DFT results

DFT-r2SCAN predicts that the complex formed by N substituting for O and N substituting for O (NO–NO) in rhombohedral perovskite lanthanum aluminate has a metastable (-1/0) defect level above the top of the valence band of 1.75 eV and a metastable (-2/-1) defect level above the top of the valence band of 1.80 eV.
DFT-r2SCAN predicts that a (11-20) slab of In4 Pt3 Sr2 [No. 189] (terminated by Sr2In over 2 In) has a WF of 3.03 eV.
DFT-r2SCAN gives the (110) surface of TmCd3 [Cmcm] (ending in Cd over Cd and Cd) an isotropic surface stress f (tensile positive) of 0.7 N/m.
DFT-r2SCAN predicts that the (110) surface of Ti5TaO12 [C2/m] (ending in O over O and 2 Ti) has a WF of 4.07 eV.
r2SCAN with HSE06 band edges gives a Si vacancy (VSi) in C1 N4 Si2 [No. 41] a (+1/+2) defect level above the top of the valence band of 1.20 eV, a (+1/+2) defect level below the bottom of the conduction band of 4.57 eV, a (0/+1) defect level above the top of the valence band of 1.96 eV, a (0/+1) defect level below the bottom of the conduction band of 3.81 eV, a (-2/0) defect level above the top of the valence band of 2.69 eV and a (-2/0) defect level below the bottom of the conduction band of 3.08 eV.
r2SCAN+rVV10 predicts that H6 K2 O6 Ti1 [No. 148] has a χ (monolayer) of 1.49 eV, a layer thickness between outermost atomic planes of 3.71 Å, a relaxation strain of the exfoliated layer of -1.2 %, an interlayer distance in the bulk crystal of 4.70 Å and a shortest distance between atoms in adjacent layers of 1.98 Å.
r2SCAN+U predicts that the (11-1) surface of W(PO4)F [C2/c] (ending in O over P) has a μ_loc (topmost W atoms) of 0.87 μ_B.
PBE0 predicts that the complex formed by S substituting for O and Hf substituting for Ga (SO–HfGa) in monoclinic gallium oxide has an E_bind for Hf_Ga^{+1} + S_O^{+2} -> (Hf_Ga–S_O)^{+3} (> 0 is attractive) of -1.07 eV and an E_bind for Hf_Ga^{+1} + S_O^{0} -> (Hf_Ga–S_O)^{+1} (> 0 is attractive) of -0.56 eV.